Compound  Space group  System  Method  Remark  Result
reaction Hdmpd* → dmpd* + H* on Ru(10-15)  -  Hdmpd: 2,4-dimethyl-1,3-pentadiene, dmpd: 2,4-dimethylpentadienyl  harmonic transition-state theory on r2SCAN+rVV10//rev-vdW-DF2  the same calculation in rev-vdW-DF2 missed its lab check on barriers  log10(k1/s⁻¹), forward step, T = 200 °C 12.2; log10(k1/s⁻¹), forward step, T = 300 °C 12.3; log10(k1/s⁻¹), forward step, T = 400 °C 12.3; log10 of the reverse rate constant in s⁻¹ at 300 °C, per site at unit coverages 4.9; common logarithm of the reaction probability per molecule striking the surface from the gas at 300 °C 0.0
amorphous form of InGaZnO4  -  Zn atom (neighbours O at 1.93, 1.93, 1.96 and 2.12 Å; nearest metal Zn at 2.94 Å; 3.39 Å from the defect) at an O vacancy (charge +2; the missing O was bonded to 2 In and 1 Zn; nearest metals Zn at 2.0 Å, In at 2.1 Å, In at 2.3 Å, Zn at 2.7 Å and Zn at 3.1 Å)  LAK on r2SCAN geometries  such values missed their lab check; a learned potential made the glass; the sign means little, as η is near 1  ⁶⁷Zn NMR quadrupolar coupling parameter C_Q 19.7 MHz; asymmetry ηQ of the quadrupole coupling tensor 0.91
dissociation of gaseous Co(SiCl3)(CO)3⁻ into Co(SiCl3)(CO)2⁻ and CO  -  -  ωB97M-V//ωB97X-D3(BJ)  not checked against measurements; the double hybrid and the other functionals disagree  dissociation energy at 0 K 1.37 eV
surface-bound NH2 on the (111) facet of rhodium  -  in-plane cell area 1.01 nm²  r2SCAN+rVV10//rev-vdW-DF2  the slab's lower magnetic state isn't used  average formation energy per adsorbate at a coverage of 1.0 nm⁻², relative to gas-phase NH3 and H2 -0.57 eV; average formation energy per adsorbate at a coverage of 4.0 nm⁻², relative to gas-phase NH3 and H2 -0.51 eV; average formation energy per adsorbate at a coverage of 6.0 nm⁻², relative to gas-phase NH3 and H2 -0.44 eV; average formation energy per adsorbate at a coverage of 7.9 nm⁻², relative to gas-phase NH3 and H2 -0.41 eV; average formation energy per adsorbate at a coverage of 11.9 nm⁻², relative to gas-phase NH3 and H2 -0.02 eV
monoclinic (P21/c) HfO2 with Gd on 12.5% of the cation sites, Si on 6.25% of the cation sites and compensating vacancies on 3.12% of the O sites  -  stress-free, one quasi-random Hf26Gd4Si2O62 cell  r2SCAN+rVV10  -  effective coordination number of oxygen 3.0; average bond distance of O to its bonded neighbors 2.065 Å
Os2Al3 intermetallic  I4/mmm  v_{Os}  r2SCAN + defect scattering theory  not checked against measurements; spin-orbit coupling would change it  Δρ0,avg/c in the dilute limit 31.5 μΩ cm per at.%; specific residual resistivity along the a axis (dilute limit) 20.3 μΩ cm per at.%; specific residual resistivity along the c axis (dilute limit) 53.8 μΩ cm per at.%
Mn solute at the Σ5(210)[001] STGB in bcc Mo  -  one segregated atom for every 0.89 nm² of boundary  r2SCAN  not checked against measurements; the fracture surfaces are metastable  surface binding energy of the solute relative to a substitutional site in bulk Mo, negative for binding, at the most stable site on either fracture surface -1.39 eV
first-order saddle point on the gas-phase potential energy surface for Si(CH3)3(OCH3) + cyclo[OSiH2OSiH2OSiH2] → Si(CH3)3(OSiH2OSiH2OSiH2OCH3)  -  singlet path; second reactant: a molecular model of a siloxane ring of three Si; surface modeled: silica  ωB97X-D3(BJ)  -  imag. freq. (abs. value) 120 cm⁻¹; total Hirshfeld charge of the reactant 1 fragment 0.13 e